Computed values

crystal & space group & case & theory & remark & result & observed \\
\hline
Cu4PtAl5 & P4/mmm & - & DFT (PBEsol) & - & volume per atom 13 Å³/atom & - \\
La$_{3}$N$_{2}$S & C2/m & - & vdW-DF3-opt1 & - & electronic density of states near the Fermi level (within about 0.4 eV) 0.242 states/eV per atom & - \\
PbSSe$_{2}$TeZn$_{3}$ & Cm & - & DFT (PBEsol) & - & theoretical minimum direct energy gap 1.540 eV & - \\
BaTiO3 & P21/m & - & CAM-B3LYP & - & theoretical minimum direct energy gap 8.967 eV & BaTiO3 (tetragonal, P4mm): smallest direct gap 3.05 eV (single crystal, 298 K, from k^2 extrapolation, optical absorption edge) \\
B$_{4}$ScTa & P6/mmm & with the lattice vectors of ScVB$_{4}$ & rev-vdW-DF2 & - & electronic density of states near the Fermi level (within about 0.2 eV) 0.142 states/eV per atom & - \\
NiPt$_{2}$V & P4/mmm & - & PET-OMat-S (machine-learned potential) & - & bulk modulus 223 GPa & - \\
SiTa & P2$_{1}$3 & - & hybrid DFT (HSE06) & - & electronic density of states near the Fermi level (within about 0.2 eV) 0.259 states/eV per atom & - \\
Al$_{2}$Fe$_{3}$GaNi$_{3}$Ta$_{3}$ & Imm2 & - & hybrid DFT (HSE06) & - & theoretical bandgap 0.0 eV & - \\
Ca6PtAg & Amm2 & - & r²SCAN+D3(BJ) & - & volume per atom 32 Å³/atom & - \\
YHfPdCu & F-43m & - & hybrid DFT (HSE06) & without LO-TO splitting & highest optical phonon frequency at Γ 172 cm-1 & - \\
scandium digermanide (ScGe$_{2}$) & Cmcm & (001) biaxial strain, ε$_{∥}$ = +2%, ε$_{⊥}$ = 0 & PET-OMat-S (machine-learned potential) & - & E$_{strain}$ 7.597 meV atom⁻¹; mean in-plane stress σ$_{∥}$ (positive = tensile) 3.137 GPa & - \\
GaH$_{6}$Y & R$\bar{3}$m & - & GAM & - & volume per atom 9 Å³/atom & - \\
Rb2NaAsBr2Cl4 & I4/mmm & - & DFT-LDA & doubtful & harmonic mean of the directional hole effective masses 2.514 m0 & - \\
CoPt$_{2}$Sn & P4/mmm & - & hybrid DFT (HSE06) & not the ground state & theoretical bandgap 0.0 eV & - \\
LiScTe$_{2}$ & R$\bar{3}$m & - & DFT (PBEsol) & doubtful & ε$_{s}$ 25 & - \\
strontium molybdate(VI) (SrMoO$_{4}$) & R$\bar{3}$m & with the lattice vectors of SrUO$_{4}$ & N12 & doubtful & ⟨ε$_{∞}$⟩ 14.59; orientationally averaged refractive index in the long-wavelength limit 3.820 & unstrained SrMoO4 (scheelite, I41/a): refractive index 1.94 (single crystal) \\